Simulation summary

M'-type yttrium orthotantalate, iridium substituting for yttrium, 1 in every 4 substituted
functional: r²SCAN+D3(BJ)+SOC
ΔE_sub: 10.07 eV

Mo2 Te8 V1 W1 (space group P6̄m2), chromium substituting for tungsten, 1 in every 4 substituted
functional: rVV10
ΔE_sub: 0.07 eV

Ga1 Ir1 Mg1 Ti1 (space group F4̄3m), (110)-oriented surface, thickness t = 15.3 Å
functional: LDA
WF: 3.75 eV

Ag1 Cu2 Sb3 Sn3 (space group R3)
functional: LDA
heat of formation: 0.11 eV atom⁻¹

N3 Ta1 Zr1 (space group Pnma), (100)-oriented surface, thickness t = 5.7 Å
functional: LDA
ionisation energy: 5.71 eV

ordered AlAs₀.₂₅Sb₀.₇₅ (space group P3m1)
functional: MACE-MPA-0 (machine-learned potential)
remark: without LO-TO splitting
maximum zone-center phonon frequency (no LO-TO splitting): 314 cm^-1

TaSn2SSe5 (space group P3m1), Pb substituting for Sn (next to 6 Se), 1 in 8
functional: MACE-MPA-0 (machine-learned potential)
remark: doubtful: it includes the strain energy of another functional's geometry
ΔE_sub: 1.12 eV

Cl1 Cu1 H3 N1 (space group I2₁3), oxygen substituting for chlorine, 1 in every 8 substituted
functional: r²SCAN
ΔE_sub: 1.87 eV

C2 Ca1 Co1 Fe1 (space group I4̄m2), (100)-oriented surface, thickness t = 6.8 Å
functional: LDA
ionisation energy: 4.31 eV

InGaAlSb3 (space group Amm2)
functional: PBEsol
a-axis length: 16.39 Å
unit-cell edge length b: 5.780 Å
c-axis length: 6.127 Å
ρ_calc: 6.599 g/cm³
mean NN distance: 2.894 Å
shortest interatomic distance d_min: 2.891 Å

Cu1 In1 Y1 (space group P6̄2m), (101̄0)-oriented surface, thickness t = 6.4 Å
functional: HISS
remark: doubtful: it includes the strain energy of another functional's geometry
surface formation energy: 1.49 J/m2

Fe2Al (space group P-3m1)
functional: PBEsol
remark: without LO-TO splitting
maximum zone-center phonon frequency (no LO-TO splitting): 340 cm^-1

Pd3Au2In3 (space group P63/mcm), Hg substituting for Au, 1 in 8
functional: r²SCAN
density of electronic states g(E) within roughly 0.4 eV on either side of the Fermi level: 0.405 states/eV per atom

Fe2 Ni1 Pd3 (space group C2/m), (100)-oriented surface, thickness t = 7.9 Å
functional: PBEsol
net magnetic moment μ: 1.37 μB/atom

Au3 Ba1 Bi3 (space group P6₃/m), neutral barium antisite on the bismuth site, supercell size: 28 atoms, reference: pure elements
functional: LDA
remark: doubtful: it includes the strain energy of another functional's geometry
energy of formation: -1.91 eV

In4AlN5 (space group Cm), (010) surface, 3.4 Å film
functional: HSE06
remark: doubtful: the cells may differ in a second way, such as a distortion that only some of them made, so their differences needn't come from the stated change
calculated bandgap: 2.02 eV

Cd3 S3 Te2 Zn2 (space group Cm), mercury substituting for cadmium (site 2 of 3), 1 in every 9 substituted
functional: evGW0@r²SCAN
calculated largest energy gap near the Fermi level: 1.388 eV
calculated energy of the lowest unoccupied state relative to the highest occupied state: 1.388 eV

Al1 La2 Pd6 (space group R3̄m), (0001)-oriented surface, thickness t = 11.6 Å
functional: r²SCAN
surface formation energy: 1.00 J/m2

Au3 O4 (space group P2₁/c), (010)-oriented surface, thickness t = 13.6 Å
functional: LDA
remark: doubtful: it includes the strain energy of another functional's geometry
surface formation energy: 1.14 J/m2

Mg2 Pb1 S3 (space group P3̄m1)
functional: HSE06
calculated minimum direct band gap: 2.583 eV
hole effective mass mh* harmonically averaged over directions: 0.401 m₀

Au1 V5 (space group Cmmm), (100)-oriented surface, thickness t = 8.7 Å
functional: HSE06
calculated bandgap: 0.00 eV

YMoN3 (space group P21/m), (110) surface, 8.9 Å film
functional: PBEsol
surface formation energy: 0.92 J/m2

La5 Mg6 Sr1 (space group C2/m), neutral magnesium antisite on the lanthanum site (site 3 of 3), 24-atom host supercell
functional: TASK
density of electronic states g(E) within roughly 0.4 eV on either side of the Fermi level: 0.896 states/eV per atom

Mg2 Th1 (space group Fd3̄m), neutral interstitial boron atom, 24-atom host supercell
functional: HSE06
density of electronic states g(E) within roughly 0.4 eV on either side of the Fermi level: 0.724 states/eV per atom

Sb1 Te1 Ti1 (space group Immm), (001)-oriented surface, thickness t = 12.9 Å
functional: PBEsol
surface formation energy: 1.49 J/m2

Al1 Ga2 Hf2 (space group P4/mbm), titanium substituting for hafnium, 1 in every 16 substituted
functional: MS-PBEl
remark: doubtful: it includes the strain energy of another functional's geometry
ΔE_sub: 0.24 eV

Rh1 V1 (space group Cmmm), (100)-oriented surface, thickness t = 17.3 Å
functional: vdW-DF
remark: doubtful: it includes the strain energy of another functional's geometry
surface formation energy: 2.69 J/m2

strontium carbonate (SrCO₃) (space group P2₁/m), (010)-oriented surface, thickness t = 5.1 Å
functional: LDA
ionisation energy: 6.41 eV

Ag2 Al1 Cu1 (space group P2/m), neutral interstitial carbon atom, 32-atom host supercell
functional: r²SCAN
max. displacement of host atoms: 0.297 Å

Fe2 Si2 Th1 (space group I4/mmm), (100)-oriented surface, thickness t = 6.0 Å
functional: PBEsol
mean NN distance: 2.403 Å
film thickness (nucleus to nucleus): 4.034 Å
shortest interatomic distance d_min: 2.193 Å

Cl4 Gd2 S1 (space group C2/c)
functional: HISS
maximum site-projected spin moment: 7.005 Bohr magnetons

rubidium nickel tribromide (RbNiBr₃) (space group P6₃/mmc)
functional: optPBE-vdW
remark: not the ground state
net magnetic moment μ: 0.40 μB/atom